Calculated properties

F occupying the oxygen site in underdense a-InGaZnO4 (ρ = 5.53 g cm⁻³), at an O site originally bonded to Ga at 1.86 Å, Zn at 1.96 Å, In at 2.11 Å / HSE06 hybrid DFT (remark: a learned potential made the glass; not checked against measurements; one site in one model) / reaction energy Er for occupying the vacant O site from ½F2 (charge state going from 0 to +1, electron chemical potential at the CBM, negative if downhill): -4.45 eV / reaction energy Er for occupying the vacant O site from ½F2 (charge state going from +2 to +1, electron chemical potential at the CBM, negative if downhill): -4.60 eV